Calculated properties

crystal; system; method; remark; result
GaMe3 adsorbed on amorphous Al2O3 with 7.2 OH per nm²; molecular adsorption, coverage 0.90 nm⁻²; r²SCAN+rVV10; "one small patch, and a learned potential made the glass; the surface is metastable, as it has a lower form; a bond of the surface opens"; "surface deformation energy 0.17 eV; adsorbate deformation energy 0.24 eV; interaction energy (E_int) of the distorted fragments, adsorbate and surface -1.76 eV; nonlocal dispersion component of E_ads -0.33 eV"
BrF3 adsorbed on α-cristobalite SiO2(101) with 4.9 × 10¹⁴ single silanols per cm²; molecular adsorption, coverage 0.61 nm⁻²; r²SCAN+rVV10; -; "surface deformation energy 0.29 eV; adsorbate deformation energy 0.13 eV; interaction energy (E_int) of the distorted fragments, adsorbate and surface -1.32 eV; nonlocal dispersion component of E_ads -0.19 eV; ΔZPE of adsorption 0.02 eV; highest adsorbate harmonic frequency 636 1/cm"